Calculated properties

Task: estimate the r2SCAN+rVV10 result for neutral interstitial hydrogen in Nb5Cr (Cmmm) (24-atom cell, Cr-rich) (remark: doubtful: it includes the strain energy of another functional's geometry).
Answer: defect formation enthalpy ΔH_f -0.49 eV

Task: estimate the PET-MAD-S 1.6 (machine-learned potential) result for the neutral polonium vacancy in a sheet of RhPoBr (36-atom cell, from the pure elements).
Answer: defect formation enthalpy ΔH_f 2.79 eV

Task: estimate the r2SCAN meta-GGA result for a neutral Ag vacancy in CaAgRhH6 (F-43m) (72-atom cell, from the pure elements).
Answer: defect formation enthalpy ΔH_f 1.96 eV

Q: What does BEEF-vdW give for neutral interstitial oxygen in V5P3N (P63/mcm) (36-atom cell, from the pure elements) (remark: doubtful: it includes the strain energy of another functional's geometry)?
A: The defect formation enthalpy ΔH_f is 2.43 eV.

Q: What does mBEEF give for neutral copper on the gold site in LaAuCu4 (F-43m) (24-atom cell, from the pure elements) (remark: doubtful: it includes the strain energy of another functional's geometry)?
A: The defect formation enthalpy ΔH_f is 1.08 eV.

Q: What does r2SCAN meta-GGA give for the neutral tin vacancy in SnSi3 (Cm) (40-atom cell, Sn-rich)?
A: The defect formation enthalpy ΔH_f is 2.31 eV.

Task: estimate the DFT (PBEsol) result for neutral platinum on the indium site (next to 12 Pt) in Pt11In5 (P2/m) (32-atom cell, Pt-rich).
Answer: defect formation enthalpy ΔH_f 0.77 eV

Q: What does OFR2 give for the neutral lanthanum vacancy in LaYGa2Al2 (P-3m1) (24-atom cell, from the pure elements) (remark: doubtful: it includes the strain energy of another functional's geometry)?
A: The defect formation enthalpy ΔH_f is 4.29 eV.

Q: What does DFT (PBEsol) give for the neutral titanium vacancy (6-fold site) in Ti3ZnC2 MAX phase (48-atom cell, from the pure elements)?
A: The defect formation enthalpy ΔH_f is 7.92 eV.

Q: What does r2SCAN meta-GGA give for a neutral platinum self-interstitial in BaPt2Al2 (P4/nmm) (30-atom cell, from the pure elements)?
A: The defect formation enthalpy ΔH_f is 0.30 eV.

Task: estimate the DFT (PBEsol) result for the neutral sulfur vacancy (site 5 of 6) in a sheet of Sb3AsS6 (40-atom cell, from the pure elements).
Answer: defect formation enthalpy ΔH_f 1.27 eV

Q: What does DFT-LDA give for the neutral sulfur vacancy in a sheet of HfSSe (36-atom cell, from the pure elements) (remark: doubtful: it includes the strain energy of another functional's geometry)?
A: The defect formation enthalpy ΔH_f is 3.66 eV.